Computed values

Formula, Symmetry, Theory, Average distance from the Lu site to its 7 nearest neighbors [Å]
monoclinic LuWN3, No. 12, HSE06, 2.392